{"compound": "single Ru adatom at a close-packed step on the Pd(100) surface", "method": "transition-state theory on RPBE with PBEsol's prefactor", "remark": "the same calculation in r2SCAN+rVV10 missed its lab check on barriers; the adatom is metastable, as it's lower once it enters or rearranges the surface; the slab's magnetism may be an artefact; the prefactor is assumed, and may be tenfold off", "rate per path of descending the step by exchange (25 °C) [s⁻¹]": 1.3e+07, "rate per path of descending the step by exchange (100 °C) [s⁻¹]": 1.6e+08, "rate per path of descending the step by exchange (250 °C) [s⁻¹]": 2.7e+09, "rate per path of descending the step by exchange (400 °C) [s⁻¹]": 1.3e+10}
{"compound": "initially clean Al(111) surface with F at a coverage of 3.6 × 10¹⁴ cm⁻²", "system": "recoil ejection of AlF from the surface, outward-normal kick to the whole AlF group incl. shared ligands, 8 Al-Al and 1 F-Al bonds to the surface, Al 3.72 Å below the highest atom, 0.83 nm² cell, 0 K, single trajectory at 4.942 eV recoil", "method": "r2SCAN molecular dynamics", "kinetic energy of the AlF along the normal (at 155.97 fs) [eV]": 0.25, "kinetic energy of the AlF along the normal (at 208.27 fs) [eV]": 0.20}
{"compound": "reaction Ti(CH3)2Cp2* → Ti(CH2)(CH3)Cp2* + H* on Si-terminated C54-TiSi2(111) precovered with 17.6 Ti per nm²", "system": "supercell area of 1.82 nm²", "method": "optB88-vdW//rev-vdW-DF2", "remark": "the same calculation in rev-vdW-DF2 missed its lab check on clean surfaces' barriers; the program warned about an electronic state; it may split as it lands", "activation barrier from the adsorbed reactant [eV]": 0.29}
{"compound": "wet chemical oxidation of the Ge-Si bond in SiGe (cluster model Ge(OH)F₂-SiH₃) by HO₂⁻ in water", "system": "3 extra explicit H2O, [etchant] = 1 M, multistep oxidation, not the lowest path found", "method": "LC-ωPBE-D3(BJ)/SMD//B3LYP-D4", "remark": "this method missed its lab check; rough, as a constrained structure stands in for a saddle; ωB97M-V's barriers for Ge and SiGe are far above those from measured etch rates", "Gibbs energy barrier at 25 °C (largest rise from the reactants or any minimum reached first) [kJ/mol]": 108.2}
{"compound": "amorphous indium-gallium oxide (2:1 In:Ga)", "system": "O atom (bonded to 3 In at 2.02 to 2.14 Å), melt-quench model no. 6, without defects", "method": "HSE06 on r2SCAN geometries", "remark": "such values missed their lab check; a learned potential made the glass", "quadrupole coupling C_Q of ¹⁷O [MHz]": 6.10}
{"compound": "amorphous Ir₃₆Ta₂₄N₄₀ (a-Ir₃₆Ta₂₄N₄₀)", "system": "quenched from the melt", "method": "LDA on PBEsol geometries", "remark": "some light atoms bonded to each other; its elements have begun to separate, so it may depend on the cell's size; not fully relaxed; a learned potential made the glass", "density of states at the Fermi level [states/(eV atom)]": 0.45}
{"compound": "surface dissociation step H₂(ad) → 2 H(ad) on molybdenum(321) with a pre-existing oxygen coverage of 10.8 atoms per nm²", "system": "supercell area of 1.11 nm²", "method": "RPBE//rev-vdW-DF2", "activation barrier from the adsorbed reactant [eV]": 0.21}
{"compound": "the reaction CH3CH2I* → CH2CH2I* + H* on Rh(111) precovered with 1.9 acac per nm²", "system": "1.57 nm² cell, acac: acetylacetonate", "method": "RPBE//rev-vdW-DF2", "remark": "an adsorbed state may be short-lived", "reverse activation barrier from the separately adsorbed products [eV]": 0.64}
{"compound": "wurtzite AlN with Si on 6.25% of the cation sites and compensating vacancies on 2.08% of the cation sites", "system": "(0001) film at -1% biaxial strain, one quasi-random Al44Si3N48 cell, lowest unconstrained path found for polarization reversal in 48 formula units", "method": "r2SCAN+rVV10", "remark": "not checked against measurements", "switching barrier [meV per formula unit]": 72.4}
{"compound": "indium phosphide", "system": "magnesium-phosphorus pair (Mg(In)–P(In)), charge +1, Cs symmetry, local vibrational mode: the 2nd highest of 12 found about its light atoms", "method": "RPBE at r2SCAN's lattice", "remark": "further local modes may be missing", "harmonic wavenumber (64-site cell, one k-point) [cm-1]": 383}
{"compound": "amorphous indium-zinc oxide (1:5 In:Zn)", "system": "O atom (neighbours Zn at 1.97 Å (which has 4 O), Zn at 1.98 Å (4 O), Zn at 1.99 Å (4 O), In at 2.10 Å (5 O); 3.58 Å from the defect) at an O vacancy (charge +2; the missing O was bonded to 1 In and 2 Zn; nearest metals In at 2.1 Å, Zn at 2.3 Å, Zn at 2.4 Å, Zn at 3.1 Å and Zn at 3.1 Å), 1 eV broadening applied, energy calibrant: measured ZnO peak", "method": "r2SCAN with half a core hole", "remark": "not checked against measurements; a learned potential made the glass", "peak cross-section of the O K-edge absorption (1st of 2 peaks) [Mb]": 0.81, "peak cross-section of the O K-edge absorption (2nd of 2 peaks) [Mb]": 1.36}
{"compound": "Ge:Se (Fd-3m, 3.12 at.% substitutional, N_Se = 1.4×10²¹ cm⁻³)", "system": "neutral dopants arranged periodically, fixed undoped r2SCAN cell, without spin-orbit interaction, Ec evaluated at L", "method": "LAK on r2SCAN geometries", "remark": "not checked against measurements; its carriers are neither clearly free nor bound", "energy of the conduction valley at Γ relative to the band edge (undoped host) [eV]": 0.032, "energy of the conduction valley at 0.81 of the way from Γ to X relative to the band edge (undoped host) [eV]": 0.301}
{"compound": "the gas-phase dissociative ionization e⁻ + MoO2(NH2)(iPr-amd) → MoO2(NH2) + iPr-amd⁺ (rearranged) + 2 e⁻", "system": "iPr-amd: N,N'-diisopropylacetamidinato", "method": "r2SCAN-D4//ωB97X-D3(BJ)", "remark": "not checked against measurements", "thermochemical threshold energy at 0 K [eV]": 9.42}
{"compound": "OH on Al/Cu-terminated θ-CuAl₂(101)", "method": "rev-vdW-DF2", "net Bader charge on the adsorbate [e]": -0.81, "work function change on adsorption (one adsorbate per 1.41 nm²) [eV]": -0.21, "highest harmonic wavenumber of the adsorbate [cm-1]": 3692}
{"compound": "amorphous indium-zinc oxide (5:1 In:Zn)", "system": "O atom (bonded to 3 In and 1 Zn; 3.78 Å from the defect) at an O vacancy (charge 0; the missing O was bonded to 2 In and 1 Zn; nearest metals In at 1.2 Å, In at 2.1 Å, Zn at 2.2 Å, Zn at 3.1 Å and In at 3.4 Å)", "method": "DFT (r2SCAN)", "remark": "such values missed their lab check; a learned potential made the glass; the sign means little, as η is near 1", "quadrupole coupling C_Q of ¹⁷O [MHz]": -2.97, "field-gradient asymmetry η": 0.93}
{"compound": "fluorinated monoclinic HfO2(001), with 7.6 bridging F per nm²", "system": "surface Hf atom (bonded to 4 O and 2 F, and to Cl of the adsorbate; 1.1 Å below the adsorbate-free surface's top heavy atom) beside intact adsorbed ZrCl4, coverage 0.95 per nm²", "method": "HSE06 ΔSCF on r2SCAN+rVV10 geometries", "remark": "its lab check passed, but had no case like this; one of several forms of this termination; the surface is metastable, as it has a lower form; less sure for a transition metal in a compound", "core-level Hf 4f7/2 binding-energy shift (relative to the substrate's own line) [eV]": 0.47}